Simulation summary

crystal & symmetry & functional & result \\
\hline
CuPdSbSe$_3$ & P2$_1$2$_1$2$_1$, no. 19 & r2SCAN meta-GGA & Sb 5p orbital occupancy per atom 2.6; Se 4p orbital occupancy per atom 4.5; selenium 4p band centre (filled states only, valence band top at zero) -3.44 eV \\
Hf$_5$MnSn$_2$ & I4/mcm, no. 140 & r2SCAN meta-GGA & Hf 5d orbital occupancy per atom 3.1; Hf 5d-band center vs. E$_F$ (occupied states) -1.92 eV; Mn 3d orbital occupancy per atom 5.7; Mn 3d-band center vs. E$_F$ (occupied states) -2.30 eV; Sn 5s orbital occupancy per atom 1.3; Sn 5s-band center vs. E$_F$ (occupied states) -8.19 eV \\
Ta$_4$Nb$_3$Ni$_6$ & R-3m, no. 166 & r2SCAN meta-GGA & Ta 5d orbital occupancy per atom 4.1; Ta 5d-band center vs. E$_F$ (occupied states) -2.50 eV; Nb 4d orbital occupancy per atom 4.4; Nb 4d-band center vs. E$_F$ (occupied states) -2.26 eV; Ni 3d orbital occupancy per atom 8.7; Ni 3d-band center vs. E$_F$ (occupied states) -2.44 eV \\
ScNiPtGa & P-3m1, no. 164 & r2SCAN meta-GGA & Sc 3d orbital occupancy per atom 1.8; Sc 3d-band center vs. E$_F$ (occupied states) -2.39 eV; Ni 3d orbital occupancy per atom 8.9; Ni 3d-band center vs. E$_F$ (occupied states) -1.76 eV; Pt 5d orbital occupancy per atom 9.0; Pt 5d-band center vs. E$_F$ (occupied states) -3.72 eV \\
GaRhMoO$_6$ & P4$_2$nm, no. 102 & r2SCAN meta-GGA & Ga 4s orbital occupancy per atom 0.5; gallium 4s band centre (filled states only, valence band top at zero) -7.20 eV; Ga 4p orbital occupancy per atom 0.7; gallium 4p band centre (filled states only, valence band top at zero) -5.56 eV; Rh 4d orbital occupancy per atom 7.2; rhodium 4d band centre (filled states only, valence band top at zero) -2.52 eV \\
Sc$_6$Sb$_5$Se & C2/m, no. 12 & r2SCAN meta-GGA & Sc 3d orbital occupancy per atom 1.8; Sc 3d-band center vs. E$_F$ (occupied states) -2.65 eV; Sb 5s orbital occupancy per atom 1.6; Sb 5s-band center vs. E$_F$ (occupied states) -9.73 eV; Sb 5p orbital occupancy per atom 4.0; Sb 5p-band center vs. E$_F$ (occupied states) -2.86 eV \\
EuNbO3 & Imma & r2SCAN meta-GGA & Eu 5d orbital occupancy per atom 0.8; Eu 5d-band center vs. E$_F$ (occupied states) -6.43 eV; Eu 4f orbital occupancy per atom 6.9; Eu 4f-band center vs. E$_F$ (occupied states) -0.64 eV; Nb 4d orbital occupancy per atom 2.9; Nb 4d-band center vs. E$_F$ (occupied states) -5.45 eV \\
Au$_2$CuGa & P4/mmm, no. 123 & r2SCAN meta-GGA & Ga 4p orbital occupancy per atom 2.5; Ga 4p-band center vs. E$_F$ (occupied states) -4.52 eV \\
CsGd(SO4)2 & R32 & r2SCAN meta-GGA & S 3p orbital occupancy per atom 1.2; sulfur 3p band centre (filled states only, valence band top at zero) -5.95 eV; O 2p orbital occupancy per atom 4.9; oxygen 2p band centre (filled states only, valence band top at zero) -2.60 eV \\
Pd5InGe & P4/mmm & r2SCAN meta-GGA & Pd 4d orbital occupancy per atom 9.3; Pd 4d-band center vs. E$_F$ (occupied states) -2.69 eV; In 5s orbital occupancy per atom 1.1; In 5s-band center vs. E$_F$ (occupied states) -6.00 eV; In 5p orbital occupancy per atom 1.9; In 5p-band center vs. E$_F$ (occupied states) -3.49 eV \\
VTe4Br & C2/c & r2SCAN+rVV10 & V 3d orbital occupancy per atom 4.1; vanadium 3d band centre (filled states only, valence band top at zero) -1.64 eV; Te 5s orbital occupancy per atom 1.9; tellurium 5s band centre (filled states only, valence band top at zero) -11.16 eV; Te 5p orbital occupancy per atom 4.0; tellurium 5p band centre (filled states only, valence band top at zero) -2.98 eV \\
C6H10O3 & P32 & r2SCAN+rVV10 & C 2p orbital occupancy per atom 2.7; carbon 2p band centre (filled states only, valence band top at zero) -4.30 eV; H 1s orbital occupancy per atom 0.7; hydrogen 1s band centre (filled states only, valence band top at zero) -4.90 eV; O 2p orbital occupancy per atom 4.6; oxygen 2p band centre (filled states only, valence band top at zero) -3.54 eV \\
Cs$_{2}$H$_{6}$K$_{3}$Rb & C2/m & r2SCAN+rVV10 & H 1s orbital occupancy per atom 1.6; hydrogen 1s band centre (filled states only, valence band top at zero) -0.58 eV \\
K3PaSn2O6 & P-3m1 & r2SCAN meta-GGA & Sn 5s orbital occupancy per atom 1.4; tin 5s band centre (filled states only, valence band top at zero) -4.58 eV; Sn 5p orbital occupancy per atom 1.4; tin 5p band centre (filled states only, valence band top at zero) -2.49 eV; O 2p orbital occupancy per atom 4.9; oxygen 2p band centre (filled states only, valence band top at zero) -2.58 eV \\
RhAgSn$_4$ & I4/mcm, no. 140 & r2SCAN meta-GGA & Sn 5p orbital occupancy per atom 2.5; Sn 5p-band center vs. E$_F$ (occupied states) -3.72 eV \\
RbAgSe & P-6m2, no. 187 & r2SCAN+rVV10 & Rb 4p orbital occupancy per atom 6.0; rubidium 4p band centre (filled states only, valence band top at zero) -11.47 eV; Ag 4d orbital occupancy per atom 9.8; silver 4d band centre (filled states only, valence band top at zero) -4.16 eV; Se 4p orbital occupancy per atom 5.1; selenium 4p band centre (filled states only, valence band top at zero) -2.44 eV \\